First-principles data

RhSi (Pnma), interstitial P, another low site, P takes a site of Si and pushes that atom out, P next to 6 Rh and 1 Si, host Si displaced off the lattice sites, 0.21 Å from the nearest ideal Si site by r2SCAN => vibrational energy ħω of P in the fixed host (lowest of three modes) 37 meV, vibrational energy ħω of P in the fixed host (middle of three modes) 40 meV, vibrational energy ħω of P in the fixed host (highest of three modes) 45 meV
alpha-Al2O3 (R-3c), C on O's site next to Y on Al's site, charge +1, spin 1/2, about C1 symmetry, nucleus: O with 4 Al at 1.84 to 1.99 Å, 2.49 Å from the atom with the most spin by HSE06 (remark: a lower, rearranged state exists) => net p spin on the atom (in its PAW sphere) 0.048 electrons
Mo(110) with no preadsorbed species, band of the C-H stretch of CH bonded to two C and two Mo (mixed with the antisymmetric C-H stretch of CH3 bonded to C; one mode per cell) at the reacting site after the step Pt(MeCp)Me3 → Pt(MeCp)Me2* + Me*, cell area 1.1 nm² by rev-vdW-DF2 (remark: such values missed their lab check in r2SCAN+rVV10; other bonds also changed, which the equation doesn't show; the product may have lower forms) => harmonic wavenumber 2996 cm-1
MgSe$_{2}$Zn (P-4m2), Mg-site Ba (Ba$_{Mg}$), chemically ordered alloy by HSE06 (remark: this charge state isn't settled) => distance from the Ba atom to its nearest neighbour, Se (charge +1) 2.94 Å, displacement of the Ba atom from the lattice site (charge +1) 0.82 Å, distance from the Ba atom to its nearest neighbour, Se (charge 0) 2.99 Å, displacement of the Ba atom from the lattice site (charge 0) 0.03 Å